At the GGA-PBEsol level, Ta3W2Mo3 [Pmmm] (+1% biaxial strain in the (001) plane) shows a density of states within about 0.2 eV of the Fermi level of 0.509 states/eV per atom, an energy relative to the unstrained cell of 4.637 meV/atom and a mean in-plane stress, positive in tension of 4.788 GPa.
At the r2SCAN meta-GGA level, MgCdTe2 [P4/mmm] shows a density of states within about 0.2 eV of the Fermi level of 0.275 states/eV per atom, a mean Fermi velocity of 3.628 10⁵ m/s, a shear modulus (Hill average) of 27.33 GPa, a Young's modulus (Hill average) of 69.77 GPa, an elastic constant C11 of 87.16 GPa and an elastic constant C12 of 34.78 GPa.
At the DFT-LDA level, Cd1 O4 Sn1 Zn2 [No. 156] shows a density of states within about 0.2 eV of the Fermi level of 0.106 states/eV per atom.
At the OFR2 level, Ti2PtTe6 [C2/m] (at 6 GPa) shows a density of states within about 0.2 eV of the Fermi level of 0.548 states/eV per atom.